[HSEsol] rhombohedral Mn5Al8, Hg_{Al} defect (next to 8 Al and 3 Mn), 1 in 16: density of electronic states g(E) within roughly 0.4 eV on either side of the Fermi level = 0.383 states/eV per atom, spin polarization near the Fermi level = -18.46 %, total spin magnetic moment of the cell = 34.93 Bohr magnetons, highest spin moment of any atom = 3.862 Bohr magnetons
[DFT (PBEsol)] trigonal TiV8Mo3 [P3m1, no. 156], Nb_{V} defect (site 1 of 4), 1 in 24: density of electronic states g(E) within roughly 0.4 eV on either side of the Fermi level = 0.827 states/eV per atom
[r2SCAN meta-GGA] tetragonal LaRuNAs [P4/nmm, no. 129], V_{N}^{0} defect, 32-atom cell: density of electronic states g(E) within roughly 0.4 eV on either side of the Fermi level = 0.435 states/eV per atom
[DFT-LDA] tetragonal ScFeSi [P4/nmm, no. 129], Sc_{i}^{0} defect, 24-atom cell: density of electronic states g(E) within roughly 0.4 eV on either side of the Fermi level = 0.775 states/eV per atom